According to vdW-DF-cx, trigonal MgGe$_{3}$Zn$_{2}$O$_{6}$ (P3m1) (remark: doubtful) has a hole mass (harmonic mean over directions) of 6.748 m_e.
According to PBE+D3(BJ), orthorhombic zirconium nitride bromide (Pmmn) (biaxial ε$_{∥}$ = +1.6%, (001) plane) (remark: doubtful) has a hole mass (harmonic mean over directions) of 0.639 m_e.
According to PBEsol, cubic GeSn$_{5}$N$_{8}$ (F$\bar{4}$3m) (uniaxial strain ε = -1.5% along [001]) (remark: doubtful) has a hole mass (harmonic mean over directions) of 0.746 m_e.
According to PBE+D3(BJ), tetragonal bismuth(III) oxybromide (biaxial ε$_{∥}$ = +1.6%, (001) plane) has a hole mass (harmonic mean over directions) of 1.186 m_e, an energy relative to the unstrained cell of 4.280 meV/atom and a mean in-plane stress, positive in tension of 2.042 GPa.
According to PBEsol, orthorhombic zirconium orthogermanate (Cmmm) has a hole mass (harmonic mean over directions) of 1.700 m_e.
According to GLLB-SC, a nanosheet of SnMgO$_{2}$ has a hole mass (harmonic mean over directions) of 1.371 m_e.
According to rSCAN, rhombohedral Mg$_{2}$SnGeO$_{6}$ (R3) has a hole mass (harmonic mean over directions) of 1.931 m_e.
According to PBE, MgZn2O3 (C2/m) (remark: doubtful) has a hole mass (harmonic mean over directions) of 1.264 m_e.
At the LDA level, orthorhombic Cd$_{5}$S$_{2}$Se$_{2}$Te (Imm2) (remark: doubtful) shows a hole mass (harmonic mean over directions) of 0.434 m_e.
At the PBEsol level, trigonal AlSc$_{2}$Ga$_{3}$N$_{6}$ (P3m1) shows a hole mass (harmonic mean over directions) of 0.686 m_e.
According to PBEsol, MgGeO3 (R32) (remark: doubtful) has a hole mass (harmonic mean over directions) of 2.586 m_e.
At the LDA level, rhombohedral Ge$_{2}$ZrSnO$_{6}$ (R3m) (biaxial ε$_{∥}$ = +1%, (10$\bar{1}$0) plane) (remark: doubtful) shows a hole mass (harmonic mean over directions) of 1.945 m_e.
At the r²SCAN level, monoclinic Y$_{4}$AlGaN$_{6}$ (Cm) (remark: doubtful) shows a hole mass (harmonic mean over directions) of 2.676 m_e.
According to PBE, orthorhombic indium monobromide (Cmcm) has a hole mass (harmonic mean over directions) of 0.321 m_e.
At the r²SCAN level, Mo2F5 (C2/c) (remark: not the ground state; doubtful) shows a hole mass (harmonic mean over directions) of 1.896 m_e.
According to optB86b-vdW, orthorhombic WMo$_{3}$S$_{8}$ (Pmm2) has a hole mass (harmonic mean over directions) of 0.749 m_e.
At the PBE level, rhombohedral Hf$_{2}$PtNiSn$_{2}$ (R3m) shows a hole mass (harmonic mean over directions) of 0.494 m_e.
According to PBE, orthorhombic TaNbV$_{2}$O$_{10}$ (Amm2) (biaxial ε$_{∥}$ = +1%, (001) plane) (remark: doubtful) has a hole mass (harmonic mean over directions) of 2.093 m_e.
At the PBEsol level, trigonal Al$_{3}$PAs$_{2}$ (P3m1) shows a hole mass (harmonic mean over directions) of 0.269 m_e, a shear modulus (Hill average) of 41.42 GPa, a Young's modulus (Hill average) of 105.3 GPa, an elastic constant C11 of 140.2 GPa and an elastic constant C12 of 49.49 GPa.
At the PBE+D3(BJ) level, trigonal Sn$_{3}$S$_{4}$Se$_{2}$ (P$\bar{3}$m1) (biaxial ε$_{∥}$ = -0.75%, (0001) plane) shows a hole mass (harmonic mean over directions) of 0.552 m_e.
At the rVV10 level, monoclinic WMo$_{3}$O$_{12}$ (Pm) (+1.5% axial strain along [100] at fixed cross-section) shows a hole mass (harmonic mean over directions) of 1.840 m_e, an energy relative to the unstrained cell of 1.466 meV/atom and a uniaxial stress, positive in tension of 2.334 GPa.
At the PBEsol level, rhombohedral Ga$_{5}$P$_{3}$As$_{2}$ (R3m) shows a hole mass (harmonic mean over directions) of 0.166 m_e.
According to LDA, tetragonal Pb$_{2}$TiZrO$_{6}$ (P4/mmm) has a hole mass (harmonic mean over directions) of 0.421 m_e.
At the WC level, a sheet of GeSe (+2.4% uniaxial strain along a shortest lattice vector) (remark: doubtful) shows a hole mass (harmonic mean over directions) of 0.090 m_e.